Calculated properties

[PET-OMat-S (machine-learned potential)] trigonal CuGaSSe (P3m1, trigonal), under biaxial strain of +1% in the (11-20) plane, other dimensions fixed: E_strain = 1.776 meV/atom, average in-plane normal stress (+ tensile, − compressive) = 1.307 GPa
[DFT (PBE)] trigonal Pb₂SnZr₃O₉ (P-3m1, trigonal), using the Pb₂SnTi₃O₉ cell parameters: hole effective mass m_h* harmonically averaged over directions = 0.375 m_e
[DFT (PBE)] tetragonal TiNbC₂ (P4/mmm, tetragonal): average volume per atom = 11 Å³/atom
[B3LYP] cubic SnTe₂O₆ (Pa-3, cubic): calculated energy band gap = 5.3 eV
[DFT (PBEsol)] rhombohedral AlGaO₃ (R32, rhombohedral): average volume per atom = 9 Å³/atom
[SevenNet-l3i5 (machine-learned potential)] tetragonal erbium orthoniobate (ErNbO₄) (I-4m2, tetragonal), biaxial ε_∥ = -2%, (001) plane: E_strain = 9.055 meV/atom, average in-plane normal stress (+ tensile, − compressive) = -4.817 GPa
[PET-OMat-S (machine-learned potential)] orthorhombic Nb₄C₃N (Pmm2, orthorhombic): energy relative to the Fmm2 ordering = -1.314 meV/atom
[DFT (PBEsol)] YSc2AlN4 (I-4m2), +1.5% biaxial strain in the (001) plane: cell parameter a = 4.612 Å, c-axis lattice parameter = 8.831 Å, crystal density = 4.629 g/cc, avg. NN distance r_NN = 2.165 Å, minimum first-shell coordination distance d_min of Sc = 2.136 Å, maximum first-shell Sc–neighbour separation r_max = 2.308 Å
[r2SCAN meta-GGA] hexagonal Cu₃V₂Sb₄ (P6₃/mmc, hexagonal), -0.75% strain applied along the [1-100] axis: cell parameter a = 8.477 Å, c-axis lattice parameter = 5.266 Å, crystal density = 7.861 g/cc, avg. NN distance r_NN = 2.620 Å, minimum first-shell coordination distance d_min of Cu = 2.633 Å, maximum first-shell Cu–neighbour separation r_max = 2.863 Å
[PET-OMat-S+D3(BJ) (machine-learned potential)] orthorhombic barium dibromide: lowest Γ-point phonon frequency excluding acoustic modes (imaginary reported as negative) = 28.49 1/cm
[DFT (PBEsol)] orthorhombic lanthanum pyrosilicate (La₂Si₂O₇) (Cmc2₁, orthorhombic), using the La₂Ti₂O₇ cell parameters: calculated energy band gap = 3.3 eV
[PBE+D3(BJ)] monoclinic Ti₄S₆TeSe (Pm, monoclinic): crystal density = 4.080 g/cc, avg. NN distance r_NN = 2.441 Å, cell parameter a = 5.924 Å, b = 3.376 Å, c-axis lattice parameter = 12.02 Å, lattice angle β of the conventional cell = 91.87 °
[DFT (PBEsol)] rhombohedral Cs₂In₂Br₃F₃ (R3m, rhombohedral): calculated energy band gap = 2.4 eV
[PET-OMAD-S (machine-learned potential)] rhombohedral perovskite potassium metaniobate: lowest Γ-point phonon frequency excluding acoustic modes (imaginary reported as negative) = 174.5 1/cm
[DFT (PBE)] hexagonal GaAlNSb (P-6m2, hexagonal): crystal density = 4.504 g/cc, avg. NN distance r_NN = 2.496 Å, cell parameter a = 4.323 Å, c-axis lattice parameter = 5.296 Å, average distance from the Sb site to its 5 nearest neighbors = 2.557 Å
[PET-MAD-S 1.6 (machine-learned potential)] orthorhombic Cs₂Au₄CdS₄ (Ibam, orthorhombic): polycrystalline shear modulus in the Voigt-Reuss-Hill approximation = 9.02 GPa, Young's modulus (Voigt–Reuss–Hill average) = 24.53 GPa, Poisson's ratio ν_H in the Hill approximation = 0.360, longitudinal wave velocity of the polycrystalline aggregate = 2.430 km s⁻¹, transverse sound velocity v_t of the polycrystalline aggregate = 1.137 km s⁻¹, θ_D^el = 125.5 K